{"formula": "aqueous reaction between the F⁻ anion and SiF3-C(SiH3)3 (a cluster analogue of SiC or SiCO) that breaks the Si–C linkage", "case": "3 additional explicit water molecules, 1 M etchant, associative mechanism", "xc": "LC-ωPBE-D3(BJ)/SMD//B3LYP-D4", "remark": "this method missed its lab check; no saddle was found, so a constrained structure stands in for it; in ωB97M-V/SMD it lies below a neighboring minimum, so is no barrier from that side", "ΔG‡(TS1) vs. separated reactants (Si–F formation, 25 °C) [kJ mol⁻¹]": 41.8}
{"formula": "aqueous Si–Ge oxidation reaction between H2O2 and the SiH2(GeH3)–GeH3 molecular cluster model of SiGe", "case": "1 M etchant, +6 explicit H2O, multi-step oxidation", "xc": "r2SCAN-D4/SMD//B3LYP-D4", "remark": "this method missed its lab check; in ωB97M-V/SMD it lies below a neighboring minimum, so is no barrier from that side", "Gibbs free energy difference ΔG at 25 °C of transition state 1 (Si-O formation accompanied by H transfer) with respect to the sum of the isolated reactants [kJ mol⁻¹]": 75.9}
{"formula": "aqueous oxidation of the Si(OH)2-Si back bond at an edge site of an H-capped Si10 cluster modelling silicon (100), by H2O2 with HF", "case": "nonconcerted oxidation, 3 additional explicit H₂O, 1 M preformed etchant complex", "xc": "PBE0-D3(BJ)/SMD//B3LYP-D4", "remark": "this method missed its lab check; in ωB97M-V/SMD it lies below a neighboring minimum, so is no barrier from that side", "Gibbs free energy difference ΔG at 25 °C of transition state 1 (Si-O formation accompanied by H transfer) with respect to the sum of the isolated reactants [kJ mol⁻¹]": 64.8}
{"formula": "the aqueous cleavage of the Ga-As bond of GaCl2(H2O)-AsH2 (a cluster model of GaAs) by OH⁻", "case": "3 further explicit waters, etchant at 1 mol/L, hydrolysis", "xc": "ωB97M-V/SMD//B3LYP-D4", "remark": "this method missed its lab check; includes the metal's uptake of water; the metal may hold too few waters", "free energy ΔG at 25 °C of the first activated complex, in which Ga-O forms as Ga-As breaks, taking the separated reactants as zero [kJ mol⁻¹]": 45.0, "ΔG(INT) vs. separated reactants, bond cleaved and no new non-water ligand on the metal, 25 °C [kJ mol⁻¹]": 26.0}
{"formula": "Hf–O bond cleavage by HF in the hafnium silicate cluster model HfF3-OSi(OH)3 in aqueous solution", "case": "3 additional explicit water molecules, 1 M etchant, pathway in which the metal first binds the incoming group", "xc": "r2SCAN-D4/SMD//B3LYP-D4", "remark": "this method missed its lab check; includes the metal's uptake of water; the metal may hold too few waters; forms with a further bridge, which can be much lower, were left out", "Gibbs free energy difference ΔG at 25 °C of transition state 1 (Hf-F formation accompanied by H transfer) with respect to the sum of the isolated reactants [kJ mol⁻¹]": -45.3, "ΔG for forming the first intermediate, with the bond unbroken and a new non-water ligand on the metal, from the separate reactants at 25 °C [kJ mol⁻¹]": -82.9, "Gibbs free energy of the second intermediate (bond intact, new non-water ligand on the metal) relative to the separated reactants at 25 °C [kJ mol⁻¹]": -91.8, "G(TS3, Hf-O breaking) − ΣG(isolated reactants) at 25 °C [kJ mol⁻¹]": -69.4}
{"formula": "HF-mediated In–O bond scission in [In(OH)3–OSi(OH)3]⁻ (In silicate cluster model) in water", "case": "3 additional explicit water molecules, 1 M etchant, pathway in which the metal first binds the incoming group", "xc": "LC-ωPBE-D3(BJ)/SMD//B3LYP-D4", "remark": "this method missed its lab check; includes the metal's uptake of water; the metal may hold too few waters; forms with a further bridge, which can be much lower, were left out", "ΔG‡(TS1) vs. separated reactants (In–F formation, 25 °C) [kJ mol⁻¹]": -9.3, "ΔG(TS2, 2 H transfers) vs. separated reactants at 25 °C [kJ mol⁻¹]": -7.0, "G(TS3, In-O breaking) − ΣG(isolated reactants) at 25 °C [kJ mol⁻¹]": -5.7}